Calculated properties

According to r²SCAN, Zr₂PtNiGe₂ in R3m has a lowest optical phonon frequency at Γ (imaginary shown as negative) of 103.0 1/cm.